Computed values

- fourth transition state in the aqueous cleavage of the Si-N bond of Si(NH2)2-NH in the ring Si(NH2)2NH(SiH2NH)3 (a cluster model of silicon nitride) by water, 3 further explicit waters, in pure water, associative path; at this point: Si-N breaks: ωB97M-V/SMD//B3LYP-D4 Si-N Wiberg bond order (bond to the leaving group) 0.18, partial charge on the central Si from IAO population analysis 1.74 e, IAO charge q(N) of the leaving atom -0.98 e
- INT3 species formed when aqueous H2PO4⁻ cleaves the Si-N bond of the silicon nitride cluster model Si(NH2)2(OH)-N(SiH3)2, 3 further explicit waters, etchant at 1 mol/L, associative path; at this point: adduct: ωB97M-V/SMD//B3LYP-D4 Si-N Wiberg bond order (bond to the leaving group) 0.36, partial charge on the central Si from IAO population analysis 1.78 e, IAO charge q(N) of the leaving atom -1.12 e